Computed values

We ran G0W0@ωB97X-D3(BJ)//ωB97X-D3(BJ) on gaseous Hf(NMe2)(OH) (name: (dimethylamido)(hydroxo)hafnium) (remark: not checked against measurements) and found that its BE of occupied level 1 (levels counted from the highest, degeneracies grouped) is 6.3 eV, its BE of occupied level 2 (levels counted from the highest, degeneracies grouped) is 8.8 eV, its BE of occupied level 3 (levels counted from the highest, degeneracies grouped) is 11.5 eV, its BE of occupied level 4 (levels counted from the highest, degeneracies grouped) is 12.1 eV, its BE of occupied level 5 (levels counted from the highest, degeneracies grouped) is 13.4 eV and its BE of occupied level 6 (levels counted from the highest, degeneracies grouped) is 14.1 eV.
We ran DD-PBE0 on F on O's site in amorphous In-Ga-Zn oxide (In:Ga:Zn = 1:3:6) (at an O site originally bonded to Ga at 1.83 Å, Zn at 1.94 Å, Zn at 1.94 Å, Zn at 2.40 Å) (remark: a learned potential made the glass; not checked against measurements; one site in one model) and found that its Fermi level, counted upwards from the conduction band minimum, at which the ion takes two electrons and parts into a neutral O vacancy and a distant ion (charge +1) is -0.06 eV.
When Cᵢ in TiB₂ (titanium diboride) [No. 191] (another low site, C next to 2 B and 3 Ti, 1.61 Å from the nearest ideal B site) is calculated with PBEsol on rescaled r²SCAN geometries (remark: not checked against measurements), the relative energy above the r2SCAN lowest-energy site, where C has 2 B nearest neighbors and host B atoms are relaxed off their lattice sites, no ZPE is -0.09 eV.
When the product complex (PC) for RuH(O)F₃ + H₂ → RuH₂(O)F₂ + HF (protolysis, gas phase) (singlet) is calculated with ωB97X-D3(BJ), the length of the Ru–F bond that is cleaved in the reaction is 3.47 Å, the Ru-F MBO (bond broken on reaction) is 0.03, the internuclear distance R(H-H) of the bond that undergoes scission is 2.32 Å, the Mayer bond order of the hydrogen–hydrogen bond that breaks during the reaction is 0.00, the r_Ru–H (bond formed during the reaction) is 1.57 Å and the Mayer bond order of the Ru–H bond formed in the reaction is 0.86.
When Mo_Al in w-aluminum nitride (charge -1, spin 2, about C1 symmetry, nucleus: N with 3 Al at 1.82 to 1.84 Å and 1 Mo at 2.18 Å, 2.18 Å from the atom with the most spin) is calculated with PBEsol on HSE06 geometries, the a_iso(¹⁴N) is 1.04 MHz, the nitrogen-14 anisotropic hyperfine parameter (A∥ − a)/2 is -0.40 MHz and the net spin within the atom's Voronoi cell is 0.165 electrons.
When thermal ALD of Rh on Rh(211) using Rh(acac)(cod) and H₂ (doses: 10 Pa for 2 s then 100 Pa for 10 s, with 5 s purges, acac: acetylacetonate, cod: 1,5-cyclooctadiene) is calculated with a mean-field microkinetic model on rev-vdW-DF2 (worse than guessing on published processes) (remark: this model missed its lab check; every site acts as a step edge in the model; the precursor already loosens a ligand as it lands; the model has no sink for the precursor's carbon, so any that stays limits growth; self-limited growth), the net per-cycle Rh growth at 300 °C is 1.3 atoms/nm² and the net per-cycle Rh growth at 400 °C is 1.4 atoms/nm².
We ran HSE06 on r²SCAN geometries on an O atom (bonded to 3 Ga at 1.81 to 1.98 Å) in amorphous Ga2O3 (defect-free, quenched sample 5) (remark: such values missed their lab check; a learned potential made the glass) and found that its ¹⁷O NMR quadrupolar coupling parameter C_Q is 5.97 MHz.
When Au adatom on bare WC(0001), W-terminated is calculated with transition-state theory on rev-vdW-DF2 with r²SCAN+rVV10's prefactor (remark: the same calculation in r2SCAN+rVV10 missed its lab check on barriers), the jump rate per path along the easiest diffusion direction at 25 °C is 8.3e+07 s⁻¹, the jump rate per path along the easiest diffusion direction at 100 °C is 6e+08 s⁻¹, the jump rate per path along the easiest diffusion direction at 250 °C is 5.7e+09 s⁻¹ and the jump rate per path along the easiest diffusion direction at 400 °C is 2e+10 s⁻¹.
When the reaction HCHO* → HCO* + H* on Al-terminated Ni2Al3(10-11) is calculated with rev-vdW-DF2 (remark: the barrier may be too low, as DFT didn't follow the whole path), the dTS(C-H), breaking bond is 1.88 Å, the magnitude of the TS imaginary frequency with the slab atoms held fixed is 470 cm-1, the total net Bader charge of the adsorbed species in the TS geometry is -1.66 e and the zero-point energy contribution to the forward activation barrier is -0.16 eV.
We ran PBEsol ΔSCF on r²SCAN+rVV10 geometries on an N atom (bonded to 2 C and Ti; one of 2 alike) of intact adsorbed Ti(NMe2)4 on Al(111) (clean surface) (coverage 0.91 per nm²) (remark: its lab check passed, but had no case like this; partly dissociated, with a bond stretched by over 18%; the hole is probably overscreened in this small cell) and found that its N 1s core-level binding energy (CLBE, Fermi-level reference, aligned to one measured peak) is 398.53 eV.
We ran r²SCAN on an O atom (neighbours Ga at 1.88 Å (which has 3 O), Ga at 1.90 Å (5 O), Zn at 2.04 Å (5 O); 3.01 Å from the defect) at an O vacancy (charge +1; the missing O was bonded to 2 Ga and 1 Zn; nearest metals Ga at 1.9 Å, Zn at 2.2 Å, Ga at 2.7 Å, Ga at 3.1 Å and Ga at 3.3 Å) in a-GaZnO (Ga:Zn = 2:1) (remark: not checked against measurements; a learned potential made the glass; this form is never the stable one in HSE06) and found that its ¹⁷O a_iso is -46.8 MHz, its principal ¹⁷O HFCC (smallest in magnitude) is -35.1 MHz, its principal value of A(¹⁷O) with the second-largest magnitude is -35.4 MHz and its principal value of A(¹⁷O) with the largest magnitude is -70.0 MHz.
When the aluminum vacancy in the core of the 90° Al-core Shockley partial in AlAs (aluminum arsenide) [No. 216] (Burgers vector 1/6⟨112⟩, line along ⟨110⟩, glide plane (111), core structure: glide set, with the double-period reconstruction, one defect per 16.1 Å of line) is calculated with r²SCAN (remark: not checked against measurements), the +3/+1 charge-state transition energy in the bulk crystal, away from the dislocation, referenced to the bulk valence band edge is 0.27 eV, the +1/0 charge-state transition energy in the bulk crystal, away from the dislocation, referenced to the bulk valence band edge is 0.34 eV, the 0/-1 charge-state transition energy in the bulk crystal, away from the dislocation, referenced to the bulk valence band edge is 0.56 eV, the -1/-2 charge-state transition energy in the bulk crystal, away from the dislocation, referenced to the bulk valence band edge is 0.85 eV and the -2/-3 charge-state transition energy in the bulk crystal, away from the dislocation, referenced to the bulk valence band edge is 1.19 eV.